DFT results

formula & symmetry & method & transverse speed of sound in a polycrystal [km/s] & elastic Debye temperature [K] \\
\hline
orthorhombic Rb2TlKH4 & #65 & GGA-PBEsol & 1.669 & 194.2 \\
monoclinic CuAgGeSeTe2 & #4 & PET-OMat-S (machine-learned potential) & 1.587 & 175.3 \\